Computed values

Calculations on a free-standing (-111) film of 5 cation layers cut from monoclinic (P21/c) HfO2 (1×2 cell, bare) with r2SCAN+rVV10 (remark: not checked against measurements) yield a spacing between cation layers 1 and 2 (counted from the surface, mean of both faces) of 3.150 Å and a spacing between cation layers 2 and 3 (counted from the surface, mean of both faces) of 3.140 Å. Calculations on a freestanding ZrO2 membrane with (110) faces and 6 cation layers, derived from the monoclinic P21/c polymorph (before adsorption) with r2SCAN+rVV10 (remark: not checked against measurements) yield a spacing between cation layers 1 and 2 (counted from the surface, mean of both faces) of 1.253 Å, a spacing between cation layers 2 and 3 (counted from the surface, mean of both faces) of 2.304 Å and a spacing between cation layers 3 and 4 (counted from the surface, mean of both faces) of 1.385 Å. Calculations on a free-standing (010) film of 6 cation layers cut from polar orthorhombic (Pca21) Hf0.5Zr0.5O2 (polar axis c, Hf and Zr in alternate planes, at +3% biaxial strain, bare) with r2SCAN+rVV10 (remark: not checked against measurements) yield a spacing between cation layers 1 and 2 (counted from the surface, mean of both faces) of 2.183 Å, a spacing between cation layers 2 and 3 (counted from the surface, mean of both faces) of 2.655 Å and a spacing between cation layers 3 and 4 (counted from the surface, mean of both faces) of 2.257 Å.